Calculations on the (001) surface of Cs5HBr4 (I4/mmm) (17.6 Å film) with r2SCAN+D3(BJ)+SOC (remark: doubtful: it includes the strain energy of another functional's geometry) yield a γ_surf of 0.14 J/m2.